InGaZnO4 in a low-density amorphous state at 4.75 g/cm³, O atom (bonded to 1 In and 2 Ga; 3.19 Å from the defect) at an O vacancy holding one H (charge +1; as H on metal; the missing O was bonded to 1 Ga and 3 Zn; nearest metals Ga at 1.7 Å, Zn at 2.0 Å, Zn at 2.3 Å, Zn at 2.6 Å and Ga at 3.8 Å) | r²SCAN (remark: not checked against measurements; a learned potential made the glass; without the cell's charged background, about 0.2 eV higher per unit of positive charge; with the core hole its sign may differ) | initial-state O 1s core-level binding energy shift relative to the O average in the defect-free film: -0.06 eV | O 1s binding energy shift in the initial-state approximation, relative to the same atom without the defect: 0.24 eV
amorphous mixed oxide of indium, gallium and zinc in the atomic proportions 1:3:6, O atom (bonded to 1 In and 3 Zn; 3.54 Å from the defect) at an O vacancy (charge +2; the missing O was bonded to 1 Ga and 3 Zn; nearest metals Zn at 2.1 Å, Ga at 2.3 Å, Zn at 2.5 Å, Zn at 2.6 Å and Zn at 3.1 Å) | r²SCAN (remark: not checked against measurements; a learned potential made the glass; includes a lasting rearrangement of the glass; without the cell's charged background, about 0.2 eV higher per unit of positive charge; with the core hole its sign may differ) | initial-state O 1s core-level binding energy shift relative to the O average in the defect-free film: 0.00 eV | O 1s binding energy shift in the initial-state approximation, relative to the same atom without the defect: -0.34 eV